Calculated properties

Formula, Symmetry, System, Method, Remark, Result
monoclinic Na₂TiO₃, No. 15, +1% uniaxial strain along [001], DFT-PBE, -, calculated Eg^dir 3.428 eV
trigonal TaWN₂, No. 156, -, r²SCAN+rVV10, -, calculated Eg 0.00 eV
triclinic Ge₂BiSbTe₅, No. 1, P1 order with 33% unlike pairs, SevenNet-l3i5 (machine-learned potential), -, E_form -0.11 eV per atom
monoclinic H₄MgO₂BrCl, No. 8, -, PBE+U, -, "relative permittivity εr (electronic contribution, averaged over directions) 2.573; isotropically averaged refractive index n(λ → ∞) 1.604"
LiBiO2, R-3m, -, WC, -, hole effective mass (harmonic mean over directions) 1.124 mₑ
orthorhombic GeSi₃O₈, No. 71, -, PET-OMat-S (machine-learned potential), -, V/N 8.5 Å³/atom
Cs2LiGaCl6, P4/mmm, -, PET-OMat-S (machine-learned potential), -, frequency of the lowest Γ-point optical mode (negative values denote imaginary frequencies) -158.8 cm-1
hexagonal HfTiN₂, No. 187, -, PET-MAD-S 1.6 (machine-learned potential), -, elastic stiffness coefficient c44 154.3 GPa; polycrystalline Poisson's ratio ν (Hill average) 0.182; aggregate compressional wave velocity VP 6.959 km/s; polycrystalline shear wave velocity 4.337 km/s; Debye temperature from elastic constants 649.5 K
PbSiS4, I-4, -, PET-OMat-S (machine-learned potential), doubtful: it relaxed to a cell whose proportions differ from the given one's by over 8%, bulk elastic modulus 12 GPa
WMoS₄, -, isolated sheet, PET-OMAD-S (machine-learned potential), without LO-TO splitting, ω_max(Γ) 450 cm-1
magnesium alanate, -, isolated sheet, DFT-PBEsol, -, valence band maximum below the vacuum level 7.73 eV
orthorhombic In₂PSb, No. 21, -, DFT-r2SCAN, -, average DOS within approximately ±0.2 eV of the Fermi level 0.402 states/eV per atom; mean Fermi velocity ⟨vF⟩ 9.187 10⁵ m/s